DFT results

- α-silicon nitride, S replacing N (site 4 of 4), 1 of 16 replaced: PBE+D3 (remark: doubtful: it includes the strain energy of another functional's geometry) substitution energy 4.55 eV